Computed values

[r2SCAN] fcc Cu bicrystal with an asymmetric 52.2° Σ75 boundary (3 -4 0)∥(2 -11 10) and interstitial S at the boundary, ML-potential energy ranking 2 of 62 (1 = lowest energy), solute loading 1.04 atoms per nm²: minimum S–Cu separation = 2.29 angstrom, Q_Bader of solute S = -0.76 e, S solute Voronoi volume = 12.5 Å3